[r²SCAN with a full core hole] a-GaZnO (Ga:Zn = 1:5), O atom (of a hydroxyl; neighbours Zn at 2.06 Å (which has 4 O), Zn at 2.14 Å (5 O), Ga at 2.15 Å (5 O); H at 0.970 Å; 0.97 Å from the defect) at interstitial H (charge +1; as a hydroxyl; nearest metals Zn at 2.5 Å, Zn at 2.5 Å, Ga at 2.7 Å, Zn at 2.9 Å and Zn at 3.3 Å) (remark: such values missed their lab check; a learned potential made the glass): E_onset(with defect) − E_onset(without defect) for the same atom's O K-edge absorption = 1.04 eV, O K-edge absorption centroid shift relative to the same atom without the defect = 0.53 eV
[r2SCAN meta-GGA] a-InGaZnO (In:Ga:Zn = 1:4:1), O atom (bonded to 1 In and 2 Ga; 1.72 Å from the defect) at interstitial H (charge +1; as a hydroxyl; nearest metals Ga at 2.3 Å, Zn at 2.3 Å, Ga at 2.4 Å, Ga at 2.5 Å and In at 2.8 Å) (remark: such values missed their lab check; a learned potential made the glass): ¹⁷O quadrupolar coupling constant C_Q = 4.83 MHz, quadrupolar asymmetry = 0.44